Calculated properties

[r²SCAN] Gd3Mg2Au3Al in Amm2: mean atomic volume = 22.4 A^3/atom
[r2SCAN+U] Ni2CoTeO6 in R3: me* (DOS) = 0.40 m0, 300 K effective density of conduction-band states NC = 6.4e+18 per cm³, separation between the lowest conduction band and the next one of the same spin = 0.96 eV, effective mass of holes = 6.2 m0, hole density-of-states effective mass = 19 m0, effective density of states at the valence band edge at 300 K = 2.1e+21 per cm³
[r²SCAN] HfNb2Mo in P4/mmm: volume-normalised absorption cross-section of a small spherical particle in water over 400–700 nm = 12 μm²/μm³, volume-normalised absorption cross-section of a small spherical particle in water over 700–1350 nm = 4.4 μm²/μm³
[r²SCAN] HfMoSn4 in I4/mcm: colour parameter L* = 79, a* = 1, CIELAB yellow-blue coordinate b* = 0.00, C* (CIELAB color) = 1
[r2SCAN+rVV10] ThSiBr in P-3m1: calculated Eg^SOC = 0.00 eV
[r2SCAN+rVV10 shifted to the HSE06 gap] InGa2Sb3 in Cc: long-wavelength refractive index = 3.75, ion-clamped dielectric constant = 14.0, optical constant n at 589 nm = 5.06, long-wavelength Δn = 0.007, 589 nm birefringence = 0.149, absorption threshold for vertical transitions at α = 1 μm⁻¹ = 0.74 eV
[r2SCAN shifted to the HSE06 gap] monoclinic Cu2SiS3: calculated absorption onset relative to the band gap = 0.12 eV, absorption threshold for vertical transitions at α = 10 μm⁻¹ = 2.89 eV, absorption coefficient at 589 nm from direct transitions = 0.00 per μm, η_max of an ideal 0.5 μm thick solar cell (direct transitions only) = 11.2 %
[r²SCAN] La2MgIn3 in Fmmm: colour parameter L* = 79, a* = 3, CIELAB yellow-blue coordinate b* = 4, C* (CIELAB color) = 5
[r²SCAN] SrZn2Al2 in I4/mmm: volume-normalised absorption cross-section of a small spherical particle in water over 400–700 nm = 15 μm²/μm³, volume-normalised absorption cross-section of a small spherical particle in water over 700–1350 nm = 7.4 μm²/μm³
[r2SCAN+rVV10] Ca2Rh in I4/mmm: intensity reflection coefficient at 450 nm = 53 %, intensity reflection coefficient at 550 nm = 53 %, intensity reflection coefficient at 633 nm = 58 %, intensity reflection coefficient at 650 nm = 59 %
[r²SCAN] Ti2Pt4Cu3 in C2/m: mean atomic volume = 14.0 A^3/atom
[r²SCAN] Ti2FeRu2Rh3B2 in Pbam: titanium electric field gradient (Vzz) = 1.84 ×10²¹ V/m², η of the EFG at Ti = 0.28, magnitude of e²qQ/h at the Ti site = 11.0 MHz, position of the highest-frequency peak in the titanium NQR spectrum = 2.34 MHz, iron electric field gradient (Vzz) = 1.36 ×10²¹ V/m², η of the EFG at Fe = 0.90
[r²SCAN] K3AgPb2O6 in C2/m: electronic band gap at the r2SCAN level without SOC = 0.30 eV
[r²SCAN] CaHf2N3 in Immm: density of states at the Fermi energy including spin-orbit interaction = 0.33 per eV per atom, cohesive energy per atom with spin-orbit coupling (SOC) = 6.41 eV/atom
[r2SCAN+rVV10] AgAs2Br in P3m1: electron effective mass in the ab plane = 0.25 m0, electron effective mass along the c axis = 0.28 m0
[r²SCAN] ScZr2Sn in Cmcm: intensity reflection coefficient at 450 nm = 49 %, intensity reflection coefficient at 550 nm = 51 %, intensity reflection coefficient at 633 nm = 56 %, intensity reflection coefficient at 650 nm = 55 %